Computed values

Task: estimate the PBEsol result for Sb substituting for Te in a sheet of HfZrS2Te2 (8.33% Sb).
Answer: electron work function 5.17 eV

Task: estimate the HISS result for a (110)-oriented surface of TiCu2Al [Fm-3m] (8.4 Å thick layer).
Answer: electron work function 4.72 eV

Task: estimate the PBEsol result for the (100) surface of La2Pd2Ge [P4/mbm] (11.3 Å film).
Answer: electron work function 2.80 eV

Q: What does r²SCAN+SOC give for a (100)-oriented surface of HfCu2Si2 [I4/mmm] (7.4 Å thick layer)?
A: The electron work function is 4.76 eV.

Task: estimate the PBEsol result for a (100)-oriented surface of Ru5Ir4 [I4/mmm] (4.0 Å thick layer).
Answer: electron work function 4.61 eV

Task: estimate the HSE06 result for a (10-10)-oriented surface of Mg2YPd4Al [R-3m] (3.9 Å thick layer).
Answer: electron work function 3.44 eV

Q: What does r²SCAN give for a (010)-oriented surface of Ba3Ge4 [Immm] (5.0 Å thick layer)?
A: The electron work function is 2.47 eV.

Task: estimate the HSE06 result for a (0001)-oriented surface of Rh3Pt [P63/mmc] (8.8 Å thick layer).
Answer: electron work function 5.47 eV

Task: estimate the r²SCAN result for a (110) film of Ba4Mg5Y (about 12 Å thick (on the ordered crystal's own axes), with Sr for the outermost Ba).
Answer: electron work function 2.80 eV

Q: What does vdW-DF-cx give for a (11-20)-oriented surface of Co2NiCu3 [P3m1] (6.2 Å thick layer)?
A: The electron work function is 4.41 eV.

Q: What does OFR2 give for a (100)-oriented surface of MgNi2P2 [I4/mmm] (7.6 Å thick layer)?
A: The electron work function is 4.39 eV.

Q: What does MVS give for a (110)-oriented surface of Ca3Ir2B [C2/c] (12.2 Å thick layer)?
A: The electron work function is 2.89 eV.